First-principles data

At the LDA level, K4Cl2IBr (space group P2/m) (1 + 1 superlattice) shows a volume of 32.0 Å3/atom.

At the optB88-vdW level, In2NAs (space group P-4m2) shows a volume of 22.4 Å3/atom.